Formula  Space group  Theory  Average net Bader charge per Tl atom [e]  Average net Bader charge per Cu atom [e]  Average net Bader charge per Zr atom [e]  Average net Bader charge per S atom [e]
TlCuZrS3  Cmcm  r2SCAN  0.70  0.46  2.15  -1.10